Simulation summary

the reaction Rh(hfac)(CO)2* → Rh(CF3C(O)CC(CF3)O)(CO)2* + H* on Rh(211) precovered with 10.1 H per nm², 1.78 nm² cell, hfac: hexafluoroacetylacetonate; harmonic transition-state theory on RPBE//rev-vdW-DF2 (remark: the barrier may be far too high, as the path may not begin at the reactant's lowest pose; may be too fast, as any rise to the separated fragments isn't counted); log10 of the reactive sticking coefficient at 300 °C, neglecting site blocking by the layer -14.9
HCOOH* → COOH* + H* step on an Ru(10-15) slab with 1.2 chd per nm² already adsorbed, 1.69 nm² cell, chd: 1,3-cyclohexadiene; harmonic transition-state theory on r2SCAN+rVV10//rev-vdW-DF2 (remark: the same calculation in rev-vdW-DF2 missed its lab check on clean surfaces' barriers; any barrier to entering the layer is left out; the saddle is mainly another motion than the bond's breaking); log10 of the reactive sticking coefficient at 300 °C, neglecting site blocking by the layer 0.0
reaction MoH2(EtCp)2* → MoH2(cyclo[C(CHCH3)CHCHCHCH])(EtCp)* + H* on Mo(110) precovered with 1.7 (EtCp) per nm², slab cell with a surface area of 1.75 nm²; harmonic transition-state theory on rev-vdW-DF2 (remark: this method missed its lab check on clean surfaces' barriers; may be too fast, as any rise to the separated fragments isn't counted); log10 of the reactive sticking coefficient at 300 °C, neglecting site blocking by the layer 0.0